Computed values

At the GAM level, La3Co2Ni4 [C2/m] shows a mean density of states in a window of roughly ±0.4 eV centred on EF of 0.988 states/eV per atom.

At the r2SCAN level, neutral antimony on the aluminum site (Sb(Al)) (next to 4 Sb) in ordered AlP0.2Sb0.8 [I-4] (40 atoms per supercell) shows a mean radial displacement of the defect's first coordination shell (positive outward) of 0.271 Å and a largest atomic shift in the host crystal of 0.272 Å.

According to PBEsol, a neutral missing nitrogen atom (v(N)) (next to 3 Al and 1 Ga) in Ga2AlN2P [P3m1] (24 atoms per supercell) has a mean density of states in a window of roughly ±0.4 eV centred on EF of 0.177 states/eV per atom.

At the r2SCAN level, neutral platinum on the yttrium site (Pt(Y)) in YRhPtSi2 [P4/nmm] (40-atom cell, chemical potentials of the pure elements) shows an E_form of 3.98 eV.

According to TM, a sulfur substitutional on oxygen (S(O)) in scandium oxyfluoride (ScOF) [Pnma] (1/16 substitution) (remark: doubtful: it includes the strain energy of another functional's geometry) has a substitution energy E_sub of 4.63 eV.

According to r2SCAN, the (110) surface of PtPd8As2 [C2/m] (7.7 Å film) has a surface energy γ of 1.40 J m⁻².

According to r²SCAN+SOC, the (001) surface of Ir2Si [Pnma] (3.8 Å slab) has a mean density of states in a window of roughly ±0.2 eV centred on EF of 0.987 states/eV per atom.

At the r²SCAN+rVV10 level, the (110) surface of Ti4Ag3 [I4/mmm] (8.1 Å slab) shows a work function of 4.03 eV.

At the optB88-vdW level, an indium substitutional on bismuth (In(Bi)) in Ga3Bi [P4mm] (1/8 substitution) shows a mean density of states in a window of roughly ±0.4 eV centred on EF of 0.425 states/eV per atom.

At the r2SCAN level, a neutral missing francium atom (v(Fr)) in Fr2NaAsBr6 [Fm-3m] (40 atoms per supercell) shows a total spin moment per cell of 1 μB and a highest spin magnetic moment among all atomic sites of 0.034 μB.

According to r2SCAN, a neutral germanium self-interstitial (Ge(i)) in Y2Zn6Ge3 [P31m] (33-atom cell, chemical potentials of the pure elements) has an E_form of 2.95 eV.

At the HSE06 level, the (010) surface of Cd3Hg2S4Te [Imm2] (8.5 Å film) shows a conduction band minimum below the vacuum level of 4.18 eV.